First-principles data

The (100) surface of Ta8Pt in I4/mmm (9.6 Å film) was studied in optB88-vdW, where its vacuum work function equals 4.20 eV.

Neutral interstitial H in GaLa₃MnS₇ in #173 (24 atoms per supercell) was studied in MGGAC (remark: not the ground state), where its computed largest energy gap near the Fermi level equals 1.529 eV and its computed E_LUMO − E_HOMO equals 0.000 eV.

Within HSE06, a (101)-oriented surface of MoTa₈ in #139 (12.3 Å thick layer) (remark: doubtful: it includes the strain energy of another functional's geometry) is found to have a surface energy of 2.88 J m⁻².

Within PBEsol, the (10-10) surface of Hf2Si in P-62m (18.8 Å film) is found to have a D(E) averaged from about 0.2 eV below to about 0.2 eV above EF of 0.675 states/eV per atom.